Calculated properties

CoPd2Ni (Pmm2), (110) surface, thickness t = 6.4 Å by SevenNet-l3i5 (machine-learned potential) => surface energy γ 1.28 J/m2
Zn4GeSiO8 (P3m1), substitutional N impurity at the O site (site 3 of 4), 1 in every 16 substituted by DFT (PBEsol) => net spin magnetisation per cell 1 μ_B, largest local spin magnetic moment μ_spin 0.185 μ_B
Ca3MgSi2 (Pn-3m) by MACE-MPA-0+D3(BJ) (machine-learned potential) => bulk modulus K 44 GPa
YAl3O6 (R3), neutral O vacancy (4-fold site), periodic cell with 40 atoms by DFT (LDA) => average outward displacement of the defect's nearest neighbors -0.051 Å, largest atomic shift in the host crystal 0.146 Å